First-principles data

monoclinic AuAl (space group P21/m), 0.2 at.% excess Al, cell with β = 92°; r2SCAN + transition-state theory with r2SCAN vibrations (remark: this method missed its lab check on diffusion in compounds; a lower path may exist); Arrhenius activation energy at 300 °C of the net-transport (not tracer) diffusivity of Au (across (100)): 1.63 eV; log10 of the net-transport (not tracer) diffusivity of Au in cm²/s at 100 °C (across (100)): -24.4; log10 of the net-transport (not tracer) diffusivity of Au in cm²/s at 300 °C (across (100)): -16.9; log10 of the net-transport (not tracer) diffusivity of Au in cm²/s at 400 °C (across (100)): -14.7; Au diffusivity prefactor across (100) (net transport, not tracer): 0.003 cm²/s; activation volume of the net-transport (not tracer) diffusivity of Au (across (100)): 0.84 atomic volumes
AuAl2 (space group Fm-3m), 0.2 at.% excess Au; RPBE + transition-state theory with r2SCAN vibrations (remark: the same calculation in r2SCAN missed its lab check on diffusion in compounds; a lower path may exist); Arrhenius activation energy of the Au net-transport diffusion coefficient (not the tracer one) at 300 °C: 1.59 eV; log10 of the mass-transport (non-tracer) diffusion coefficient of Au in cm²/s at 100 °C: -25.0; log10 of the mass-transport (non-tracer) diffusion coefficient of Au in cm²/s at 300 °C: -17.6; log10 of the mass-transport (non-tracer) diffusion coefficient of Au in cm²/s at 400 °C: -15.5